Formula & Space group & Functional & Result \\
\hline
Rh₂ZrIn & I4/mmm & r2SCAN & interband ε2 (0.5 eV) 19; interband ε2 (0.75 eV) 18; interband ε2 (1 eV) 18; interband ε2 (1.25 eV) 18; interband ε2 (1.5 eV) 19; interband ε2 (2 eV) 21 \\
Y₆CO₂N₂ & C2/m & r2SCAN & interband ε2 (3 eV) 4.1; interband ε2 (5 eV) 4.3 \\
SrIrGe & P-6m2 & r2SCAN & interband ε2 (3 eV) 9.3; interband ε2 (5 eV) 4.0 \\
Sc5Rh6Cu & Immm & r2SCAN & interband ε2 (0.5 eV) 61; interband ε2 (0.75 eV) 40; interband ε2 (1 eV) 43; interband ε2 (1.25 eV) 36; interband ε2 (1.5 eV) 26; interband ε2 (2 eV) 14 \\
YFe₄Al & F-43m & r2SCAN & interband ε2 (3 eV) 12; interband ε2 (5 eV) 9.2 \\
MgPd3Au2 & Cmmm & r2SCAN & interband ε2 (0.5 eV) 51; interband ε2 (0.75 eV) 37; interband ε2 (1 eV) 33; interband ε2 (1.25 eV) 25; interband ε2 (1.5 eV) 21; interband ε2 (2 eV) 17 \\
Ti6Al2N & I4/mmm & r2SCAN & interband ε2 (3 eV) 12; interband ε2 (5 eV) 6.2 \\
DyRu₄B₄ & I4₁/acd & r2SCAN & interband ε2 (0.5 eV) 35; interband ε2 (0.75 eV) 21; interband ε2 (1 eV) 29; interband ε2 (1.25 eV) 35; interband ε2 (1.5 eV) 31; interband ε2 (2 eV) 28 \\
Ru₅Si₃ & Pbam & r2SCAN & interband ε2 (3 eV) 19; interband ε2 (5 eV) 9.8 \\
CaLaNi₂ & Amm2 & r2SCAN & interband ε2 (0.5 eV) 53; interband ε2 (0.75 eV) 38; interband ε2 (1 eV) 29; interband ε2 (1.25 eV) 25; interband ε2 (1.5 eV) 21; interband ε2 (2 eV) 18 \\
Mg5PdGa4 & P4/mmm & r2SCAN & interband ε2 (3 eV) 13; interband ε2 (5 eV) 2.2 \\
MgPd₆Au₅ & Cmmm & r2SCAN & interband ε2 (0.5 eV) 31; interband ε2 (0.75 eV) 26; interband ε2 (1 eV) 30; interband ε2 (1.25 eV) 31; interband ε2 (1.5 eV) 29; interband ε2 (2 eV) 17 \\